[HSE06+D3] tetragonal Cu2VTe2 (space group I-42d, no. 122): volume = 21 Å³/atom
[DFT-r2SCAN] rock-salt thulium monosulfide: volume = 20 Å³/atom
[PBE0] LuScO3 (space group P63cm) (remark: without LO-TO splitting): highest zone-center phonon frequency = 718 cm-1
[DFT-r2SCAN] trigonal SrIr2O6 (space group P-31m, no. 162): bulk modulus = 105 GPa
[DFT-r2SCAN] Pb2Sn2Sb2Te (space group R-3m): width of the hyperbolic range of photon energy = 0.00 eV, chroma C* = 1, lightness L* = 91, redness a* = -1, yellowness b* = -1, least plasma energy over polarisations = 1.99 eV
[r²SCAN+rVV10] monoclinic Po5Te4I (space group C2/m, no. 12): spin polarisation of the current, negative for the minority spin = 0.00 %, root-mean-square Fermi velocity = 11.17 10⁵ m/s, lowest plasma frequency of any direction = 1.27 eV, resistivity times mean free path = 27.6 10⁻¹⁶ Ω m², resistivity times mean free path, along the best axis = 9.9 10⁻¹⁶ Ω m², resistivity times mean free path, along the worst axis = 277.4 10⁻¹⁶ Ω m²
[DFT-HSE06] La3Al5O12 garnet: computed band gap = 5.2 eV
[r²SCAN+rVV10] K2NaAgAl4S8 (space group P21/c): bulk modulus = 44 GPa
[DFT-r2SCAN] ScAsO4 (space group Cmmm), (111) surface: surface energy = 0.3 J/m2
[DFT-r2SCAN] rhombohedral ZnSc8Hf7N16 (space group R-3m, no. 166): net magnetic moment = 0.0 μB/atom
[DFT-r2SCAN] orthorhombic CaCu2Ga(210) surface (space group Pna21, no. 33): surface energy = 1.1 J/m2
[DFT-HSE06] rhombohedral Ba3BiN (space group R-3m, no. 166): computed least direct gap = 1.37 eV